r2SCAN with HSE06 band edges gives an aluminum-on-magnesium substitution (Al_Mg) in GeMg2S4 (space group Pnma, No. 62) (lattice site 4a (0 0 0), growth environment most favourable for its incorporation) a formation energy with Fermi level at valence band top (charge +1) of -1.52 eV and a formation energy with Fermi level at valence band top (charge -1) of 4.32 eV.
DFT-HSE06 predicts that La on Ca's site in Ca5Bi3F (space group I4/mcm) (site 4c at 0 0 0) has a transition level above valence band (+1/0) of 0.42 eV and a transition level below conduction band (+1/0) of 0.00 eV.
DFT-HSE06 gives antisite silicon on the zinc sublattice (Si_Zn) in AsPSiZn (space group Cc, No. 9) a transition level above valence band (+2/+1) of 1.30 eV, a transition level below conduction band (+2/+1) of 0.51 eV, a transition level above valence band (+1/0) of 1.55 eV and a transition level below conduction band (+1/0) of 0.25 eV.
PBE0 predicts that a tantalum-on-hafnium substitution neighboring a missing hafnium atom (Ta_Hf–V_Hf) in ordered Hf0.5Zr0.5O2 (space group Pc, No. 7) (alloy in an ordered configuration) (remark: the host may rearrange around Ta_Hf–v_Hf(0); the host may rearrange around v_Hf(-1); v_Hf can rearrange into a lower defect) has a binding energy (positive if they attract) (Ta_Hf(+1) + v_Hf(-1) → Ta_Hf–v_Hf(0)) of 0.42 eV.
DFT-HSE06 predicts that the (2 1 0) face of α-O5TiY2 (4 O termination above O, from the bulk band edges) has an ionization energy of 7.3 eV.
r2SCAN+U predicts that the random-alloy phase of CaCu3MnTi3O12 (space group Im-3, No. 204) has a formation energy of -2.4 eV per atom.
DFT-r2SCAN predicts that the Ru–Y antisite pair in O7Ru2Y2 pyrochlore (charge: 0) has an energy to exchange two nearby atoms of 3.30 eV.
r2SCAN+rVV10 predicts that the random-alloy phase of Al0.756In0.244As (space group F-43m, No. 216) has a mean nearest neighbour distances (In–As) of 2.61 Å and a mean nearest neighbour distances (Al–As) of 2.46 Å.
r2SCAN+rVV10 gives the (1 1 0) face of C24H22Na2O12P4 (space group P-1, No. 2) (H (out of H3C2PO) termination above 2 O, HO, half a plane of H, half a plane of H, HC, P, H2C2PO (out of H3C2PO) and C) a filled surface states above valence top of 0.21 eV and a tensile surface stress averaged over directions of 0.3 N/m.
DFT-r2SCAN gives a self-localized electron in scheelite-type O4SiZr a trapping energy of 0.70 eV, a level below conduction band of 1.58 eV, a distortion energy of 0.88 eV and a hopping barrier of 0.19 eV.
DFT-r2SCAN gives the (1 1 0) face of Au2Y3 (space group P4/mbm, No. 127) (half a plane of Y termination above Y) a tensile surface stress averaged over directions of 1.0 N/m.
DFT-r2SCAN predicts that a dilute Ta solute in CrGe (space group P213) (remark: it replaces Cr; with a chemical potential of -0.02 eV for the replaced atom) has a heat of solution from its element of -0.42 eV.